PBEsol run on AsMg₂N₃ (Cmc2₁) finished: median optical excitation energy = 7.495 eV, hole effective mass (harmonic mean over directions) = 1.284 mₑ
MACE-MPA-0 (machine-learned potential) run on C₄CrHfTi₂ (C2/m) finished: isotropic shear modulus μ (Hill approximation) = 178.5 GPa, Hill-averaged Young's modulus = 434.0 GPa, Poisson's ratio (Voigt–Reuss–Hill average) = 0.216, vL (polycrystal) = 8.063 km s⁻¹, aggregate shear-wave velocity VS = 4.853 km s⁻¹, θD^el = 735.6 K
MACE-MPA-0 (machine-learned potential) run on Pb₂Sb₂Sr (R3̄m) finished: lowest zone-center optical phonon frequency (negative if imaginary) = 33.59 cm-1
HSEsol run on AlAs₆Ga₄In (Pmm2), lattice fixed to that of InGa₄AlP₆ finished: calculated band gap = 1.7 eV
HSE06 run on Fe₂In₃ (P3̄m1), biaxially strained by +2% in the (0001) plane finished: magnetic moment = 1.1 μ_B/atom
HSE06+BSE run on CdCN2 (R-3m), +1.2% shear strain between [11-20] and [0001] finished: Eb^exc of the direct-exciton ground state = 0.448 eV, n(589 nm) with excitonic effects = 2.167
r²SCAN run on Ti3Pt (Cmcm) finished: lowest zone-center optical phonon frequency (negative if imaginary) = 61.21 cm-1
PBEsol run on Nb5WSi4 (P4/mmm) finished: enthalpy of formation = -0.3 eV atom⁻¹
HSE06 run on As₃Ir₂N (P2₁), lattice fixed to that of Ir₂P₃N finished: calculated band gap = 0.9 eV
HSE06 run on Cd₃MgSe₃Te (Pmm2), biaxially strained by -1% in the (001) plane finished: calculated band gap = 0.0 eV
r²SCAN run on Y₂S₃ (yttrium sulfide) (Fddd), biaxially strained by +1% in the (001) plane finished: calculated band gap = 2.2 eV [experiment: unstrained Y2S3 (monoclinic, P21/m): band gap = 2.58 eV]
PBEsol run on O₁₂ReU₃ (Im3̄m), biaxially strained by +2.25% in the (110) plane (remark: doubtful) finished: longest Re bond length in the first coordination shell = 1.941 angstrom
MACE-MPA-0 (machine-learned potential) run on Co₂Ge₆Ni₃Pt (Pm) finished: lowest zone-center optical phonon frequency (negative if imaginary) = 68.13 cm-1
WC run on Ag2HgSiS4 (Pmn21) finished: CBM effective mass = 0.15 mₑ
rev-vdW-DF2 run on Xe (P63/mmc), at 6 GPa finished: hole effective mass (harmonic mean over directions) = 0.796 mₑ
PBEsol run on Ag₂MnSSe₃Si (Cm) finished: mean bond length between the Mn site and its 4 nearest neighbours = 2.487 angstrom